Simulation summary

HSE06 predicts that Pd$_\text{Y}$ in amorphous Y$_{2}$O$_{3}$ (mean over sites) (remark: this method failed its lab check; a learned potential made the glass) has an effective correlation energy U (charge 0) of 0.13 eV, an effective correlation energy U (charge -1) of 1.62 eV and an effective correlation energy U (charge -2) of 0.06 eV.

r2SCAN+rVV10 gives amorphous Nb50Ta50 oxide (remark: a learned potential made the glass) a harmonic heat capacity (500 K) of 0.434 J/(g K) and a harmonic heat capacity (600 K) of 0.450 J/(g K).

r2SCAN+rVV10 gives amorphous Te-Sb-Se-Si (28 at.% Sb, 22 at.% Se and 20 at.% Si, balance Te) (remark: a learned potential made the glass) a harmonic heat capacity (500 K) of 0.255 J/(g K) and a harmonic heat capacity (600 K) of 0.257 J/(g K).

r2SCAN+rVV10 gives amorphous AlBSiON (15.8 at.% Al, 15.4 at.% B, 10.4 at.% Si, 39.7 at.% O and 18.7 at.% N) (remark: a learned potential made the glass) a density of 2.572 g/cm³, a Young's modulus of 121.357 GPa, a mean coordination of the cations of 3.737, a mean bond length of 1.662 Å and a formation energy of -2.256 eV/atom.

r2SCAN+rVV10 predicts that amorphous tin zinc gallium oxide (Sn$_{0.78}$Zn$_{0.15}$Ga$_{0.07}$O$_{1.815}$) (remark: a learned potential made the glass) has an electronic dielectric constant of 4.24 and a static dielectric constant of 14.5.

r2SCAN+rVV10 gives amorphous yttrium silicon aluminum oxide (Si/(Y+Si+Al) = 0.33, Al/(Y+Si+Al) = 0.28) (remark: a learned potential made the glass) a Cahill-Pohl minimum thermal conductivity at 300 K of 1.1 W/(m K), a Cahill-Pohl minimum thermal conductivity at high temperature of 1.3 W/(m K), a longitudinal speed of sound of 6.12 km/s and a transverse speed of sound of 3.26 km/s.

r2SCAN+rVV10 gives amorphous LaSiBON (16.7 at.% La, 14.2 at.% Si, 10.8 at.% B, 35.6 at.% O and 22.7 at.% N) (remark: a learned potential made the glass) a density of 4.508 g/cm³, a Young's modulus of 88.291 GPa, a mean coordination of the cations of 4.898, a mean bond length of 2.140 Å and a formation energy of -2.476 eV/atom.

r2SCAN+rVV10 gives amorphous hafnium scandium oxide (Sc/(Hf+Sc) = 0.45) (remark: a learned potential made the glass) a mean Born charge (Hf) of 4.95 e, a mean Born charge (O) of -2.50 e and a mean Born charge (Sc) of 3.80 e.